DFT results

## a-InGaZnO4 (cooling rate 270 K/ps), O atom (bonded to 2 Ga and 1 Zn; 2.08 Å from the defect) at interstitial H (charge -1; as a hydroxyl; nearest metals Zn at 2.5 Å, In at 2.7 Å, Ga at 2.9 Å, In at 3.0 Å and In at 3.0 Å)
LAK on r2SCAN geometries results
remark: such values missed their lab check; a learned potential made the glass; it may ionize in a larger cell; metals trap two of the electrons, and in HSE06 such forms are almost never as stable as charge +1
¹⁷O QCC (C_Q): 4.72 MHz